Calculated properties

bare W(110) slab, reaction Ru(tmm)(CO)3 → Ru(tmm)(CO)2* + CO* (Ru(tmm)(CO)3 = tricarbonyl(trimethylenemethane)ruthenium) at a full inhibitor layer of aniline (bound by aniline → C6H6N* + ½ H2; 2.7 per nm²), in-plane cell area 1.48 nm²
functional: optB88-vdW//r²SCAN+rVV10
remark: not checked against measurements
transition-state energy (relative to the separated reactants): -0.19 eV
activation barrier (from the adsorbed state): 0.63 eV
shift of the transition-state energy by the inhibitor (inhibited less uninhibited surface, each at its best site): 4.37 eV
reaction energy (from the separated reactants to the adsorbed products): -1.10 eV

clean TiN(100), reaction [CH3O]* + Ru(chd)(CO)3 → [CH3O]Ru(chd)(CO)2* + CO (Ru(chd)(CO)3 = tricarbonyl(1,3-cyclohexadiene)ruthenium) at a full inhibitor layer of trimethoxy(propyl)silane (bound by Si(nPr)(OMe)3 → SiC5H13O2* + CH3O*; 1.7 per nm²), less one molecule per cell,, in-plane cell area 1.78 nm²
functional: rev-vdW-DF2//r²SCAN+rVV10
remark: not checked against measurements; a spectator ligand has slipped on or left its metal
transition-state energy (relative to the separated reactants): 2.12 eV
activation barrier (from the adsorbed state): 2.76 eV
reaction energy (from the separated reactants to the adsorbed products): 1.60 eV
reaction energy (from the separated reactants to the separated products): 1.72 eV

amorphous SiO2 with 4.1 OH/nm², reaction O-H* + MoCl5 → O-MoCl4* + HCl at a full inhibitor layer of (dimethylamino)dimethyl(octyl)silane (bound by SiMe2(nOct)(NMe2) + H* → SiC10H23* + C2H7N; 2.8 per nm²), in-plane cell area 1.45 nm²
functional: HSE06-D3(BJ)//r²SCAN+rVV10
remark: not checked against measurements; a higher saddle may lie on the way; an unconfirmed saddle; one patch of a glass that a learned potential made; the slab has a lower form
transition-state energy (relative to the separated reactants): 2.56 eV
activation barrier (from the adsorbed state): 3.54 eV
shift of the transition-state energy by the inhibitor (inhibited less uninhibited surface, each at its best site): 3.07 eV

bare Cu(111) slab, reaction HfCl4 → HfCl3* + Cl* at a full inhibitor layer of CF3C2H4SH (bound by CF3C2H4SH → C3H4SF3* + ½ H2; 6.1 per nm²), less one molecule per cell,, in-plane cell area 1.48 nm²
functional: optB88-vdW//r²SCAN+rVV10
remark: not checked against measurements; the inhibitors move aside, over an unknown barrier; the reference layer relaxed to a lower form; the top may be a constrained point on the way into the layer
transition-state energy (relative to the separated reactants): 1.32 eV
activation barrier (from the adsorbed state): 1.89 eV
shift of the transition-state energy by the inhibitor (inhibited less uninhibited surface, each at its best site): 2.03 eV

amorphous HfO2 with 6.7 OH per nm², reaction O-H* + GaCl3 → O-GaCl2* + HCl at a full inhibitor layer of aniline (bound by aniline + OH* → C6H6N* + H2O; 4.2 per nm²), less one molecule per cell,, 1.19 nm² cell
functional: r²SCAN+rVV10
remark: not checked against measurements; one patch of a glass that a learned potential made
transition-state energy (relative to the separated reactants): -0.61 eV
activation barrier (from the adsorbed state): 0.58 eV
shift of the transition-state energy by the inhibitor (inhibited less uninhibited surface, each at its best site): 0.60 eV
reaction energy (from the separated reactants to the adsorbed products): -1.00 eV
reaction energy (from the separated reactants to the separated products): -0.66 eV

bare Ru(0001) slab, reaction [C6H4FN]H* + Ru(EtCp)2 → [C6H4FN]Ru(EtCp)* + EtCpH (Ru(EtCp)2 = bis(ethylcyclopentadienyl)ruthenium) at a full inhibitor layer of FC6H4NH2 (bound by FC6H4NH2 → C6H5NF* + ½ H2; 2.5 per nm²), in-plane cell area 1.57 nm²
functional: r²SCAN+rVV10
remark: not checked against measurements
transition-state energy (relative to the separated reactants): 2.03 eV
activation barrier (from the adsorbed state): 2.92 eV
reaction energy (from the separated reactants to the adsorbed products): 1.47 eV
reaction energy (from the separated reactants to the separated products): 0.67 eV